Crystal	Space group	Case	Functional	Remark	Result
bilayer of α-In2Se3-type Ga2Se3 (fourfold side down) on α-In2Se3-type Ga2Se3 (fourfold side up) with its upper layer shifted 5/6 of the cell's long diagonal from AcBbA AcCbA stacking	-	sites lettered from the bottom, anions in capitals, AcBbA BaAcB is at 1/3	r2SCAN+rVV10	not checked against measurements	energy relative to AcBbA BaAcB stacking 39.72 meV per unit cell; van der Waals gap (distance between facing atomic planes) 3.568 Å
a single Al adatom on Al(111) under 1.5% of biaxial tension	-	-	r2SCAN+rVV10	not checked against measurements	lowest hopping diffusion barrier 0.055 eV
inward diffusion of H at the Si-terminated MnP-type RhSi(011) surface	-	axes b < a < c, 1.3 H atoms/nm², from its most stable site up to 2.15 Å deep to that 2.15 to 4.3 Å deep, no tunneling	r2SCAN+rVV10 + harmonic transition-state theory on rescaled rev-vdW-DF2 geometries and vibrations	not checked against measurements	rate constant at 200 °C expressed as log₁₀(k/s⁻¹) 7.6; rate constant at 300 °C expressed as log₁₀(k/s⁻¹) 8.6; rate constant at 400 °C expressed as log₁₀(k/s⁻¹) 9.3
•N≡Ga3 center near the SiO2 interface with polar Al0.25Ga0.75N surfaces	-	depth 1.1 Å in the Al0.25Ga0.75N, N-polar (000-1) face against SiO2, interface 2	HSE	one site in one model	M_tot (spin) for charge state -1 0.00 Bohr magnetons; shortest bond length of the N atom, to Ga, charge state -1 1.838 Å; intrinsic atomic orbital (IAO) partial charge of N in charge state -1 -0.92 e
a-HfO2 with a surface OH coverage of 6.7 per nm²	-	reaction O-H* + HfCp2Me2 → O-Hf(C5H5)2Me* + CH4 (HfCp2Me2 = bis(cyclopentadienyl)dimethylhafnium) at a full inhibitor layer of acetylacetone (enol) (bound by Hacac + OH* → C5H7O2* + H2O; 3.3 per nm²), less one molecule per cell,, in-plane cell area 1.19 nm²	ωB97M-V//r2SCAN+rVV10	not checked against measurements; a higher saddle may lie on the way; a spectator ligand has slipped on or left its metal; an unconfirmed saddle; one patch of a glass that a learned potential made	apparent barrier (transition state vs. separated reactants) 1.87 eV; activation barrier from the adsorbed state 2.59 eV; inhibitor-induced shift in transition-state energy (inhibited minus uninhibited surface, each at its best site) 2.20 eV
isolated system of one neutral fluorine atom and one neutral gallium atom	-	lowest state found, impact parameter b = 0, vs. Ecm	scalar-relativistic Hartree-Fock	not checked against measurements	classical turning point at 1000 eV 0.4081 Å; classical turning point at 3000 eV 0.2652 Å
the gas-phase abstraction SiH2I2 + H → SiHI2 + H2	-	-	PW6B95-D3(BJ)//ωB97X-D3(BJ)	-	molar reaction enthalpy ΔrH at T = 298 K -76.9 kJ mol⁻¹
freestanding (001)-oriented ZrO2 thin film 6 cation layers thick, cut from the ferroelectric orthorhombic Pca2_1 phase	-	polar c axis, 4 H2O adsorbed on each surface per 27 Å² cell, surfaces labeled by the as-cut polarization	r2SCAN+rVV10	not checked against measurements; the film left that phase as it relaxed, and what it became depends on the search; some molecules are loosely bound and turn easily; sensitive to the arrangement of H	vacuum-level shift on going from the negatively to the positively polarised face -1.51 eV
gas-phase reaction Zr(OtBu)4 + HF → ZrF(OtBu)3 + tBuOH	-	-	transition-state theory on ωB97M-V//PBE0-D3(BJ)	not checked against measurements; the saddle lies below the separated products; the reactants first form a complex; the barrier from the reactants' complex may be much higher	log10 k_eff (s⁻¹) per molecule at 100 Pa co-reactant pressure and 200 °C 5.8; log10 k_eff (s⁻¹) per molecule at 100 Pa co-reactant pressure and 300 °C 4.9; log10 k_eff (s⁻¹) per molecule at 100 Pa co-reactant pressure and 400 °C 4.3
the reaction Mo((CH3)3CN)(N(CH3)2)* → Mo(N(CH3)2)* + (CH3)3CN* on Si-terminated tetragonal MoSi2(112)	-	-	optB88-vdW//rev-vdW-DF2	this method puts whole depositions too far uphill	energy of reaction with all species adsorbed separately 0.10 eV
diamond-cubic Ge	Fd-3m	B on Ge's site, charge -1	HSE	from a small supercell, whose images affect the defect strongly	B self-force constant (same in all directions) 11.6 eV/Å²
B1-phase AlN with Li occupying 4.17% and Ti occupying 8.33% of cation sites	-	zero pressure, one Al42Ti4Li2N48 SQS	LDA	not checked against measurements	a lattice parameter 4.035 Å
the reaction Rh(EtCp)(chd)(g) + 39/4 O2(g) → Rh(s) + C6H6(g) + 7 CO2(g) + 11/2 H2O(g)	-	chd: 1,3-cyclohexadiene	optB88-vdW//rev-vdW-DF2	this method missed its lab check, putting depositions too far uphill	electronic reaction energy ΔEr -40.84 eV; ΔG_rxn (200 °C, each gas at 1 bar) -42.39 eV; ΔG_rxn (300 °C, each gas at 1 bar) -42.76 eV; ΔG_rxn (400 °C, each gas at 1 bar) -43.12 eV
fcc Cu(111) / Al2Mo-terminated R-3c Al5Mo(0001) junction	-	lower crystal first, 4:1 ratio of surface cells, max. strain 1.6%, 28° between close-packed directions of adjacent crystals	r²SCAN	an idealized interface	Cu–Al5Mo interlayer spacing (Cu bottom, Al5Mo top) 2.19 Å; shortest Cu–Al bond across the interface of lower Cu and upper Al5Mo 2.49 Å; shortest Cu–Mo bond across the interface of lower Cu and upper Al5Mo 2.49 Å
CH3NH(a) → CH2NH(a) + H(a) on TiN(100)-N/Ti	-	-	rev-vdW-DF2	this method missed its lab check; the top lies below the separated reactants or products	energy barrier for the surface reaction from the adsorbed initial state 0.99 eV
extra Ba atom in OSG (SiCOH) in which one quarter of the bridges are CH2	-	+1 charge state, Fermi level at the middle of the gap, averaged over supercells using the most stable site in each	DD-PBE0 on r2SCAN geometries	not checked against measurements; the glass is a bond-switching model	solution energy relative to a free Ba atom -2.43 eV